Computed values

- aqueous conversion of [Cu(C6H5N3)2(H2O)4]²⁺ (octahedral, doublet, ligand bound by 2 ring N, protonated at ring N ×2) to [Cu(C6H5N3)2(H2O)3]²⁺ (square pyramidal, doublet, ligand bound by 2 ring N, protonated at ring N ×2), balanced by liquid water; ligand, in any protonation state: benzotriazole: ωB97M-V/SMD//B3LYP-D4 with no outer waters (remark: not checked against measurements) standard Gibbs energy change at 25 °C 2.4 kJ/mol
- aqueous conversion of [Fe(H3SiO4)2(H2O)4] (octahedral, quintet, ligand bound by 2 O, protonated at O ×6) to [Fe(H3SiO4)2(H2O)2] (tetrahedral, quintet, ligand bound by 2 O, protonated at O ×6), balanced by liquid water; ligand, in any protonation state: silicate: PBE0-D3(BJ)/SMD//B3LYP-D4 with no outer waters (remark: not checked against measurements) standard Gibbs energy change at 25 °C -13.2 kJ/mol
- aqueous conversion of [CuBr2(H2O)3] (square pyramidal, doublet) to [CuBr2(H2O)2] (square planar, doublet), balanced by liquid water: r²SCAN-D4/SMD//B3LYP-D4 with no outer waters (remark: not checked against measurements) standard Gibbs energy change at 25 °C -0.1 kJ/mol
- aqueous conversion of [As(C3H3O4)2(OH)4]⁻ (octahedral, singlet, ligand bound by 2 carboxyl O, protonated at carboxyl O ×2) to [As(C3H2O4)2(OH)2]⁻ (octahedral, singlet, ligand bound by 4 carboxyl O), balanced by liquid water; ligand, in any protonation state: malonate: LC-ωPBE-D3(BJ)/SMD//B3LYP-D4 with no outer waters (remark: not checked against measurements) standard Gibbs energy change at 25 °C -32.5 kJ/mol
- aqueous conversion of [Sc(C4H5O6)(H2O)6]²⁺ (dodecahedral, singlet, ligand bound by 1 alcohol OH and 1 carboxyl O, protonated at alcohol O, carboxyl O and coordinated alcohol O) to [Sc(C4H5O6)(H2O)7]²⁺ (square antiprismatic, singlet, ligand bound by 1 carboxyl O, protonated at alcohol O ×2 and carboxyl O), balanced by liquid water; ligand, in any protonation state: L-tartrate: ωB97M-V/SMD//B3LYP-D4 with no outer waters (remark: not checked against measurements) standard Gibbs energy change at 25 °C 9.7 kJ/mol
- the aqueous conversion of [Co(C2O4)(OH)(H2O)3] (octahedral, singlet, ligand bound by 2 carboxyl O) to [Co(C2O4)(OH)(H2O)3] (octahedral, quintet, ligand bound by 2 carboxyl O), ligand, in any protonation state: oxalate: ωB97M-V/SMD//B3LYP-D4 with no outer waters (remark: not checked against measurements) standard Gibbs energy change at 25 °C 30.5 kJ/mol
- aqueous conversion of [La(C2H3O2)2(H2O)5]⁺ (distorted capped square antiprismatic, singlet, ligand bound by 4 carboxyl O) to [La(C2H3O2)2(H2O)7]⁺ (capped square antiprismatic, singlet, ligand bound by 2 carboxyl O), balanced by liquid water; ligand, in any protonation state: acetate: r²SCAN-D4/SMD//B3LYP-D4 with no outer waters (remark: not checked against measurements) standard Gibbs energy change at 25 °C 8.4 kJ/mol
- aqueous conversion of [WO2(C6H4O2)2]²⁻ (distorted octahedral, singlet, ligand bound by 4 phenolic O) to [WO2(C6H4O2)(C6H5O2)(OH)]²⁻ (octahedral, singlet, ligand bound by 3 phenolic O, protonated at phenolic O), balanced by liquid water; ligand, in any protonation state: catecholate: ωB97M-V/SMD//B3LYP-D4 with no outer waters (remark: not checked against measurements) standard Gibbs energy change at 25 °C 23.5 kJ/mol